{"formula": "Hf2ON2", "sg": "Iba2", "case": "Sc on Hf's site", "xc": "the study of a defect (r²SCAN, against HSE06's band edges, with one trapped carrier's self-interaction removed)", "E_form (mid-gap Fermi level, growth conditions favoring the defect) [eV]": 1.22, "acceptor PL peak energy [eV]": 2.63, "classical capture barrier [eV]": 3.83}
{"formula": "monoclinic As2Se3", "sg": "#14", "case": "interstitial hydrogen atom (H_i)", "xc": "the study of a defect (r²SCAN+rVV10, against HSE06's band edges)", "E_form (mid-gap Fermi level, growth conditions favoring the defect) [eV]": 1.50}
{"formula": "Li2SiTe3", "sg": "Cmc21", "case": "Sb on Te's site", "xc": "the study of a defect (r²SCAN+rVV10, against HSE06's band edges)", "E_form (mid-gap Fermi level, growth conditions favoring the defect) [eV]": 1.55}
{"formula": "Al1 Li1 Se2", "sg": "#33", "case": "arsenic on the selenium site (AsSe)", "xc": "the study of a defect (r²SCAN, against HSE06's band edges)", "E_form (mid-gap Fermi level, growth conditions favoring the defect) [eV]": 1.09}
{"formula": "Cu1 La1 S2", "sg": "#14", "case": "interstitial hydrogen atom (H_i)", "xc": "the study of a defect (r²SCAN, against HSE06's band edges)", "E_form (mid-gap Fermi level, growth conditions favoring the defect) [eV]": 1.66}
{"formula": "Lu1 Na1 S2", "sg": "#166", "case": "phosphorus on the sulfur site (PS)", "xc": "the study of a defect (r²SCAN, against HSE06's band edges, with one trapped carrier's self-interaction removed)", "E_form (mid-gap Fermi level, growth conditions favoring the defect) [eV]": 1.15, "hν_max of the emission band [eV]": 1.40, "classical capture barrier [eV]": 0.88}
{"formula": "Re3 Se6 Tl2", "sg": "#15", "case": "thallium vacancy defect (VTl)", "xc": "the study of a defect (r²SCAN, against HSE06's band edges)", "E_form (mid-gap Fermi level, growth conditions favoring the defect) [eV]": -0.39}
{"formula": "RbNaO2", "sg": "P63/mmc", "case": "interstitial H", "xc": "the study of a defect (r²SCAN, against HSE06's band edges)", "E_form (mid-gap Fermi level, growth conditions favoring the defect) [eV]": 0.48}
{"formula": "Cu2 Se2 Sr1", "sg": "#62", "case": "interstitial hydrogen atom (H_i)", "xc": "the study of a defect (r²SCAN, against HSE06's band edges)", "E_form (mid-gap Fermi level, growth conditions favoring the defect) [eV]": 1.89, "formation energy of H_i⁺ at the VBM relative to H2 gas [eV]": 1.48}
{"formula": "Ge4 Na2 O9", "sg": "#5", "case": "interstitial hydrogen atom (H_i)", "xc": "the study of a defect (r²SCAN, against HSE06's band edges)", "E_form (mid-gap Fermi level, growth conditions favoring the defect) [eV]": -0.07}
{"formula": "S4 Sr1 Y2", "sg": "#227", "case": "interstitial hydrogen atom (H_i)", "xc": "the study of a defect (r²SCAN, against HSE06's band edges)", "E_form (mid-gap Fermi level, growth conditions favoring the defect) [eV]": 1.43}
{"formula": "AgV2SbO8", "sg": "C2/m", "case": "N on O's site", "xc": "the study of a defect (r²SCAN, against HSE06's band edges)", "E_form (mid-gap Fermi level, growth conditions favoring the defect) [eV]": 3.87, "defect PL peak position [eV]": 1.08, "classical capture barrier [eV]": 0.64}
{"formula": "ordered Na0.5Li0.5O", "sg": "#194", "case": "interstitial hydrogen atom (H_i)", "xc": "the study of a defect (r²SCAN, against HSE06's band edges)", "E_form (mid-gap Fermi level, growth conditions favoring the defect) [eV]": 0.91}
{"formula": "K2 Re3 Se6", "sg": "#15", "case": "interstitial hydrogen atom (H_i)", "xc": "the study of a defect (r²SCAN, against HSE06's band edges)", "E_form (mid-gap Fermi level, growth conditions favoring the defect) [eV]": 1.53, "H⁺ interstitial formation energy at the valence band edge [eV]": 0.55}
{"formula": "Al2 S2 Te1", "sg": "#109", "case": "phosphorus on the sulfur site (PS)", "xc": "the study of a defect (r²SCAN+rVV10, against HSE06's band edges)", "E_form (mid-gap Fermi level, growth conditions favoring the defect) [eV]": 0.64}
{"formula": "F2 O3 Te2", "sg": "#2", "case": "antimony on the tellurium site (SbTe)", "xc": "the study of a defect (r²SCAN+rVV10, against HSE06's band edges)", "E_form (mid-gap Fermi level, growth conditions favoring the defect) [eV]": 0.45}